formula, system, theory, remark, result
InAs (F-43m) with Sn on 6.25% of the In sites (1.1×10²¹ cm⁻³), "periodic array of neutral dopants, at the undoped r2SCAN+rVV10 lattice, no spin-orbit coupling", HSE06 on r2SCAN geometries, not checked against measurements, "doped-to-undoped band velocity ratio at the Fermi surface, corrected for supercell band folding 0.98; spectral weight of the band crossing E_F after unfolding 72 %; Sn-projected weight of the band at E_F 13 %; contribution of the replaced host atom to the band at the Fermi surface before doping 3.3 %"
InAs (F-43m) with Mg on 1.56% of the In sites (2.8×10²⁰ cm⁻³), "periodic array of neutral dopants, at the undoped r2SCAN+rVV10 lattice, no spin-orbit coupling", LAK on r2SCAN geometries, not checked against measurements, "doped-to-undoped band velocity ratio at the Fermi surface, corrected for supercell band folding 0.98; spectral weight of the band crossing E_F after unfolding 99 %; Mg-projected weight of the band at E_F 0.2 %; contribution of the replaced host atom to the band at the Fermi surface before doping 0.4 %"